DFT results

We ran r2SCAN shifted to the HSE06 gap on orthorhombic Cd3ZnO4 (No. 31) and found that its n (E ∥ a, λ = 589 nm) is 2.15, its n (E ∥ b, λ = 589 nm) is 2.16 and its refractive index for 589 nm light polarised parallel to the c-axis is 2.25.

We ran r2SCAN+rVV10 shifted to the HSE06 gap on Hg3NpSe2Cl6 (C2/m) and found that its index of refraction at 589 nm almost perpendicular to the ab-plane is 2.06, its n (E ∥ b, λ = 589 nm) is 2.25 and its n (λ = 589 nm, E at 3° to a) is 2.42.